Simulation summary

A technetium substitutional on hafnium in monoclinic hafnium dioxide (net spin moment: 3 μB for charge 0, 2 μB for charge -1) was studied in r2SCAN (remark: the host also self-traps holes; such values missed their lab check), where its emission width at 0 K (hole capture at charge -1) equals 0.50 eV.